1. KPaS3 [R-3, no. 148]: r²SCAN+rVV10 formation enthalpy -1.8 eV/atom